First-principles data

At the DFT (PBEsol) level, cristobalite-type BPO4 (space group I-4) (on the lattice of BAsO4) shows a Hill-averaged shear modulus G_H of 59.10 GPa, an E_VRH of 123.0 GPa, a second-order elastic constant C11 of 135.8 GPa, a second-order elastic constant C12 of -48.96 GPa and a second-order elastic constant C13 of 26.78 GPa.